First-principles data

[DFT-r2SCAN] La3Ir2Sn4 (space group C2/m, No. 12): average atomic basin volume of lanthanum from Bader analysis = 24.0 Å^3, average atomic basin volume of iridium from Bader analysis = 25.3 Å^3, average atomic basin volume of tin from Bader analysis = 28.4 Å^3
[r2SCAN+rVV10] C12H16N2O5 (space group P-1): average atomic basin volume of carbon from Bader analysis = 8.3 Å^3, average atomic basin volume of hydrogen from Bader analysis = 5.2 Å^3, average atomic basin volume of oxygen from Bader analysis = 17.0 Å^3, average atomic basin volume of nitrogen from Bader analysis = 13.0 Å^3
[DFT-r2SCAN] Sr2CuF8 (space group C2/m): average atomic basin volume of strontium from Bader analysis = 16.0 Å^3, average atomic basin volume of copper from Bader analysis = 7.5 Å^3, average atomic basin volume of fluorine from Bader analysis = 12.5 Å^3
[r2SCAN+rVV10] Ba6AuAs2P (space group P2_1/c, No. 14): average atomic basin volume of barium from Bader analysis = 33.7 Å^3, average atomic basin volume of gold from Bader analysis = 52.3 Å^3, average atomic basin volume of arsenic from Bader analysis = 50.5 Å^3, average atomic basin volume of phosphorus from Bader analysis = 43.4 Å^3
[DFT-r2SCAN] LaRh2GaSi (space group I4mm): average atomic basin volume of lanthanum from Bader analysis = 21.0 Å^3, average atomic basin volume of rhodium from Bader analysis = 19.7 Å^3, average atomic basin volume of gallium from Bader analysis = 16.0 Å^3, average atomic basin volume of silicon from Bader analysis = 14.9 Å^3
[DFT-r2SCAN] KPd2P2 (space group C2/m, No. 12): average atomic basin volume of potassium from Bader analysis = 22.9 Å^3, average atomic basin volume of palladium from Bader analysis = 20.5 Å^3, average atomic basin volume of phosphorus from Bader analysis = 24.2 Å^3
[DFT-r2SCAN] Ba6Mg23 (space group Fm-3m, No. 225): average atomic basin volume of barium from Bader analysis = 35.5 Å^3, average atomic basin volume of magnesium from Bader analysis = 27.8 Å^3
[DFT-r2SCAN] RaSi2O2N2 (space group Pbcn, No. 60): average atomic basin volume of radium from Bader analysis = 25.9 Å^3, average atomic basin volume of silicon from Bader analysis = 3.1 Å^3, average atomic basin volume of oxygen from Bader analysis = 15.8 Å^3, average atomic basin volume of nitrogen from Bader analysis = 16.3 Å^3
[r2SCAN+rVV10] Ag4BiF7 (space group C2/m, No. 12): average atomic basin volume of silver from Bader analysis = 19.0 Å^3, average atomic basin volume of bismuth from Bader analysis = 16.1 Å^3, average atomic basin volume of fluorine from Bader analysis = 12.9 Å^3
[DFT-r2SCAN] Ca2Fe2CP2 (space group C2/m): average atomic basin volume of calcium from Bader analysis = 13.0 Å^3, average atomic basin volume of iron from Bader analysis = 11.8 Å^3, average atomic basin volume of carbon from Bader analysis = 14.6 Å^3, average atomic basin volume of phosphorus from Bader analysis = 24.1 Å^3
[r2SCAN+rVV10] LaSbSe (space group Imm2, No. 44): average atomic basin volume of lanthanum from Bader analysis = 21.8 Å^3, average atomic basin volume of antimony from Bader analysis = 30.4 Å^3, average atomic basin volume of selenium from Bader analysis = 31.6 Å^3
[DFT-r2SCAN] Ca3ZnSc3S8 (space group R-3m, No. 166): average atomic basin volume of calcium from Bader analysis = 13.0 Å^3, average atomic basin volume of zinc from Bader analysis = 11.4 Å^3, average atomic basin volume of scandium from Bader analysis = 10.4 Å^3, average atomic basin volume of sulfur from Bader analysis = 29.0 Å^3
[DFT-r2SCAN] Y2Pd3PtAl4 (space group P-4m2, No. 115): average atomic basin volume of yttrium from Bader analysis = 16.0 Å^3, average atomic basin volume of palladium from Bader analysis = 29.4 Å^3, average atomic basin volume of platinum from Bader analysis = 28.9 Å^3, average atomic basin volume of aluminum from Bader analysis = 8.6 Å^3
[DFT-r2SCAN] PdPt5 (space group Cmmm, No. 65): average atomic basin volume of palladium from Bader analysis = 14.0 Å^3, average atomic basin volume of platinum from Bader analysis = 15.7 Å^3
[DFT-r2SCAN] LiBaMnS3 (space group P21/m): average atomic basin volume of lithium from Bader analysis = 3.5 Å^3, average atomic basin volume of barium from Bader analysis = 27.5 Å^3, average atomic basin volume of manganese from Bader analysis = 10.8 Å^3, average atomic basin volume of sulfur from Bader analysis = 29.5 Å^3
[DFT-r2SCAN] Sr2AgZn (space group P4/mmm, No. 123): average atomic basin volume of strontium from Bader analysis = 21.8 Å^3, average atomic basin volume of silver from Bader analysis = 38.1 Å^3, average atomic basin volume of zinc from Bader analysis = 36.2 Å^3